Simulation summary

crystal; case; theory; remark; adsorption energy of the reacted state relative to the gas-phase molecule (negative if exothermic) [eV]
RuO4 adsorbed on Si(100)-(2×1), with one H on each dimer atom; coverage 0.85 per nm², reacted: split into RuO2 (on Si) and 2 × O (on Si), 2 Ru-O bonds opened; rev-vdW-DF2//r²SCAN+rVV10; "not checked against measurements; other products may be lower"; -6.11
atomic O adsorbed on α-quartz SiO2(10-10) with 7.6 vicinal silanols per nm²; coverage 0.76 per nm², reacted: O2H (with OH from the surface, on Si); rev-vdW-DF2//r²SCAN+rVV10; "the same calculation in r2SCAN+rVV10 missed its lab check; other products may be lower"; -1.93
B2H6/a-Al2O3 with 7.2 surface OH groups per nm²; coverage 0.90 per nm², reacted: 1 of its B on 1 O, rearranged, and in the adsorbate 1 B-H bond opened; HSE06-D3//r²SCAN+rVV10; "not checked against measurements; one small patch, and a learned potential made the glass; the surface is metastable, as it has a lower form; other products may be lower"; -0.98